Computed values

With PBE0, we obtain for GaAl5N6 (Cm) a computed band-gap energy of 5.67 eV.
With BLYP, we obtain for the (11-20) ordered Ge0.25Si0.75 surface (R3m) (3.9 Å film, hydrogen-capped) a computed band-gap energy of 2.28 eV.